First-principles data

| formula | system | theory | remark | result |
|---|---|---|---|---|
| antipolar o-HfO2 (001) film (Pbca, freestanding, 6 cation layers thick) | Miller indices refer to a 10.0 × 5.2 × 5.0 Å cell, 2 O per 52 Å² cell on each surface replaced by 2 F each | one-shot HSE06 on r2SCAN+rVV10 orbitals and geometries | not checked against measurements; the k-mesh can miss a band edge | average ionization potential of the two surfaces 9.80 eV; EA (average of both surfaces) 3.69 eV; computed bandgap (counting any surface states) 6.12 eV |
| free-standing (101) slab of polar orthorhombic (Pca21) ZrO2 with 4 cation layers | without surface passivation, polar axis along [001] | r2SCAN+rVV10 | the same calculation in HSE06 missed its lab check; the k-mesh can miss a band edge | IE from the bulk valence band edge (P⁺ face) 5.84 eV; depth of the bulk valence band maximum below the vacuum level of the negative polar face 6.82 eV |
| free-standing (111) slab of polar orthorhombic (Pca21) Hf0.5Zr0.5O2 with 5 cation layers | polarization along c, alternating Hf and Zr planes, 1 O per 45 Å² cell on each surface replaced by 2 Cl each | r2SCAN+rVV10 | the same calculation in HSE06 missed its lab check; it may have no barrier to the lower form; only metastable; the k-mesh can miss a band edge | IE from the bulk valence band edge (P⁺ face) 6.80 eV; depth of the bulk valence band maximum below the vacuum level of the negative polar face 9.00 eV |